Computed values

amorphous HfO<sub>2</sub> with 6.7×10¹⁴ OH/cm², (cyclopentadienyl)trimethoxohafnium adsorbed on a full inhibitor layer of butanethiol (bound by BuSH + OH* → C4H9S* + H2O; 3.3 per nm²), supercell area of 1.19 nm² | r2SCAN+rVV10 (remark: not checked against measurements; one patch of a glass that a learned potential made) | molecular adsorption energy (negative if bound): -0.75 eV
(110) face of molybdenum with a half monolayer of atomic oxygen adsorbed in threefold hollow positions (2×1 periodicity), reaction Ru(EtCp)2 → C14H17Ru* + H* (by C-H scission, with the H going to the surface's O; Ru(EtCp)2 = bis(ethylcyclopentadienyl)ruthenium), supercell area of 1.12 nm² | r2SCAN+rVV10 (remark: crowded by its periodic images) | H-O distance at the transition state (a bond that the reaction forms): 1.76 Å | C-H distance at the transition state (a bond that the reaction breaks): 1.69 Å | lower bound on the transition state's imaginary frequency: 425 cm-1
pristine Cu(110), reaction [C6H6N]* + MoCl5 → Cl* + [C6H6N]MoCl4* at a full inhibitor layer of aniline (bound by aniline → C6H6N* + ½ H2; 3.7 per nm²), surface cell area 1.08 nm², p = 10 Pa | transition-state theory on rev-vdW-DF2//r2SCAN+rVV10 (remark: not checked against measurements; a lower path may exist; an unconfirmed saddle; each molecule is taken to wait as the bound ion; the adsorbed precursor is ionized, so this holds only at about one per cell; the product can fall back, so it assumes a further step that takes 1 s; with estimated vibrations) | log10 of the net rate per site in s⁻¹, ignoring competing reactions (250 °C): -6.0 | log10 of the net rate per site in s⁻¹, ignoring competing reactions (400 °C): -7.9 | log10 of the net rate per site in s⁻¹, ignoring competing reactions (550 °C): -9.0
amorphous SiO<sub>2</sub> with 4.1×10¹⁴ OH/cm², reaction O-H* + Ru(tmm)(CO)3 → O-Ru(CO)3(tmm·H)* (Ru(tmm)(CO)3 = tricarbonyl(trimethylenemethane)ruthenium) at a full inhibitor layer of phenylphosphonic acid (bound by PhPO3H2 + OH* → PC6H6O3* + H2O; 3.4 per nm²), less one molecule per cell,, surface cell area 1.45 nm², p = 10 Pa | transition-state theory on HSE06-D3(BJ)//r2SCAN+rVV10 (remark: not checked against measurements; one patch of a glass that a learned potential made; the slab has a lower form; with estimated vibrations) | log10 of the rate constant of the reaction from the adsorbed state in s⁻¹ (250 °C): -3.4